Computed values

crystal & symmetry & case & method & calculated energy gap [eV] & experimental value \\
\hline
wurtzite GaN & - & +3% biaxial strain in the (11-20) plane & HSE06@PBE & 2.35 & unstrained GaN (wurtzite, P63mc): band gap 3.42 eV (300 K) \\
ZrPdNi$_{2}$Si$_{4}$ & Pm, monoclinic & - & GGA-PBE & 0.00 & - \\